HSE06-D3(BJ)//r2SCAN+rVV10 with a CCSD(T) cluster correction run on amorphous SiO2 with 4.1 OH per nm², etch step (*O)2SiF2 + HCl(g) + NH3(g) → (*O)SiClF2 + *OH + NH3(g) (HCl breaking the Si-O back bond, with NH3 as the proton's relay; once the site has reacted with 1 HF), at the Si that starts bonded to F at 1.57, F at 1.58, O at 1.60 and O at 1.61 Å, whose 1.61 Å bond breaks, 1.45 nm² cell (remark: not checked against measurements; a proton is already shared or passed in the adsorbed state; one patch of a glass that a learned potential made; one site of one small amorphous model; the surface is metastable, as it has a lower form) finished: coadsorption energy E_coads of both reactant molecules (negative = bound) = -1.87 eV